Simulation summary

adsorbate-free Mo (110) facet, adsorbed product of the step HfCl4 → HfCl3* + Cl*, coverage 0.89 per nm²; r2SCAN on r2SCAN+rVV10 geometries (remark: the product may have lower forms); Φ (with adsorbate): 4.71 eV
Ru(0001)-(2×2) with 0.25 ML of O in hcp sites, reacted COS (split into CO (on Ru) and S (on Ru)), coverage 0.99 per nm²; r2SCAN on r2SCAN+rVV10 geometries (remark: other products may be lower); Φ (with adsorbate): 5.48 eV